| compound | system | functional | remark | ⁶⁷Zn quadrupole coupling C_Q (eQV_zz/h) [MHz] |
|---|---|---|---|---|
| amorphous InGaZnO4 cooled from the melt at 270 K/ps | Zn atom (bonded to 4 O at 1.89 to 2.15 Å), defect-free, quenched sample 6 | HSE06 on r2SCAN geometries | such values missed their lab check; a learned potential made the glass | -30.8 |